compound; system; functional; remark; final-state energy, E_FS, with the bare neutral site and H2 in the gas phase as the energy zero [eV]
regular Si-O bond near the interface of SiO2 on relaxed Si0.25Ge0.75(001); 0.4 Å into the Si0.25Ge0.75 from interface 1, total charge 0, reaction: Si-O + H2 → Si-H + H-O; DFT-HSE06; "one path at one site in one model; the products have a lower arrangement; not checked against measurements"; 1.44